Calculated properties

magnesium pyrovanadate (C2/m, No. 12) by AK13 (remark: doubtful) => m$_e$* 2.59 m_0
CaGa$_4$O$_7$ (C2/c, No. 15), uniaxial [010] strain of +0.5% by r²SCAN => m$_e$* 0.37 m_0
C$_4$H$_4$N$_6$S$_5$ (P2$_1$/c, No. 14) by rVV10 => m$_e$* 2.01 m_0
InAl$_6$Sb$_7$ (R3, No. 146) by HSEsol (remark: doubtful) => m$_e$* 0.29 m_0